{"formula": "LaF3(0001) facet", "case": "ligand transfer F* + Hacac → acac* + HF, which hands acac to a top La atom (originally bonded to 9 F), 1.33 nm² cell", "xc": "r2SCAN+rVV10", "remark": "other bonds change too; the product has a lower form", "d(O–La) of the new bond in the product [Å]": 2.50}